DFT results

| compound | symmetry | case | method | remark | result |
|---|---|---|---|---|---|
| HgCd6S3Te4 | R3m | - | optB88-vdW | - | computed gap between filled and empty levels 0.000 eV |
| SnZnPSb | I2_12_12_1 | - | r2SCAN | - | computed gap between filled and empty levels 0.151 eV |
| ZrLa2O5 | Cmcm | Ca atom occupying a La lattice site, 1-in-8 replacement | HISS | - | computed gap between filled and empty levels 3.151 eV; net spin moment of the cell 1 μB; largest spin moment on one atom 0.799 μB |
| Nb2AsP | C2 | Hf atom occupying a Nb lattice site (site 5 of 5), 1-in-16 replacement | PBEsol | doubtful | computed gap between filled and empty levels 0.000 eV |
| arsenic | P-3m1 | neutral As self-interstitial, 36 atoms per supercell | HSE06+D3(BJ) | - | computed gap between filled and empty levels 0.000 eV |
| Ga3MnBa | P4/mmm | - | HSE06 | - | computed gap between filled and empty levels 0.000 eV; largest spin moment on one atom 3.298 μB |
| orthorhombic lanthanum tantalate | - | In atom occupying a Ta lattice site, 1-in-4 replacement | DD-r²SCANH | - | computed gap between filled and empty levels 2.982 eV; net spin moment of the cell 2 μB; largest spin moment on one atom 0.857 μB |
| Ga4InAsSb4 | Cm | neutral As-on-Sb antisite defect (site 3 of 4), 30 atoms per supercell | PBEsol | - | computed gap between filled and empty levels 0.000 eV |
| Zn3Hg3Cd2Te8 | P-4 | Al atom occupying a Zn lattice site (site 2 of 2), 1-in-6 replacement | PBEsol | - | computed gap between filled and empty levels 0.000 eV; computed widest gap near the Fermi level 0.286 eV |
| Sn2Ge3Si7 | Pm | neutral missing Si atom (site 1 of 7), 24 atoms per supercell | HSE06 | - | computed gap between filled and empty levels 0.000 eV |
| Cs7Fe4F15 | P21/c | - | PBE0 | - | computed gap between filled and empty levels 4.005 eV; largest spin moment on one atom 3.566 μB |
| SrAu2SiSe4 | I222 | Sb substituting for Se, 25% Sb | r2SCAN | - | computed gap between filled and empty levels 0.000 eV |
| triclinic CaGe2O5 | - | As atom occupying a Ge lattice site (site 3 of 3), 1-in-8 replacement | DD-RSH-CAM | - | computed gap between filled and empty levels 2.836 eV; net spin moment of the cell 1 μB; largest spin moment on one atom 0.303 μB |
| W2SSeTe2 | P3m1 | As atom occupying a Se lattice site, 1-in-4 replacement | HSE06 | - | computed gap between filled and empty levels 0.000 eV |
| Hf2ZrS4Se2 | P3m1 | As substituting for Se (next to 3 Hf), 1 in 8 | rVV10 | - | computed gap between filled and empty levels 0.000 eV |
| Mg4Zn12S4Te11I | Cm | - | HSE06 | - | computed gap between filled and empty levels 0.000 eV |
| RuLaBa2O6 | P-1 | Sc atom occupying a Ba lattice site, 1-in-6 replacement | LC-ωPBE | not the ground state | computed gap between filled and empty levels 6.364 eV; net spin moment of the cell 8 μB; largest spin moment on one atom 1.960 μB |
| BiIn2SbTe4 | P2/m | I atom occupying a Te lattice site (next to 2 Bi, 3 In and 1 Sb), 1-in-16 replacement | HSE06 | - | computed gap between filled and empty levels 0.000 eV |
| Bi2Ba4S | C2/m | neutral missing S atom, 28 atoms per supercell | HSE06 | doubtful: the moment doesn't fit the electron count, so bands are partly filled on this k-mesh | computed gap between filled and empty levels 0.000 eV; net spin moment of the cell 1 μB; largest spin moment on one atom 0.014 μB |
| In3GaSe4 | P3m1 | I substituting for Se (site 2 of 4), 25% I | rev-vdW-DF2 | - | computed gap between filled and empty levels 0.000 eV |
| Ge8S3Te5 | Pm | neutral Ge-on-Te antisite defect (site 1 of 5), 32 atoms per supercell | vdW-DF3-opt2 | - | computed gap between filled and empty levels 0.000 eV |
| In4P2AsSb | Amm2 | - | PBEsol | - | computed gap between filled and empty levels 0.000 eV |
| ZnHg3S2Se2 | Pmm2 | - | r²SCAN+SOC | - | computed gap between filled and empty levels 0.000 eV |
| HgSnAs2 | I-42d | In substituting for Sn, 1 in 8 | HSE06 | - | computed gap between filled and empty levels 0.000 eV |
| SnPb5S3Se3 | Pmm2 | - | PBEsol | - | computed gap between filled and empty levels 0.000 eV |
| ZrCuScSe4 | Imma | Sr atom occupying a Sc lattice site, 1-in-4 replacement | r²SCAN+D3(BJ)-ATM | - | computed gap between filled and empty levels 0.000 eV |
| Al2In2AsSb3 | Cm | - | r²SCAN+rVV10 | - | computed gap between filled and empty levels 0.000 eV |
| PtHfSi | Pnma | Zn atom occupying a Pt lattice site, 1-in-8 replacement | HSE06 | - | computed gap between filled and empty levels 0.000 eV |
| CZTSe | I-42m | - | HSE06 | - | computed gap between filled and empty levels 0.645 eV |
| Ge13SiC2 | P1 | Sb atom occupying a Ge lattice site (site 2 of 13), 1-in-26 replacement | HSE06 | - | computed gap between filled and empty levels 0.000 eV |
| Li2FeBr4 | Cmmm | Cr substituting for Fe, 1 in 4 | r2SCAN | doubtful | computed gap between filled and empty levels 0.300 eV |
| Ga2In2P3Sb | P3m1 | Ge atom occupying a P lattice site (site 1 of 3), 1-in-12 replacement | HSE06 | - | computed gap between filled and empty levels 0.000 eV |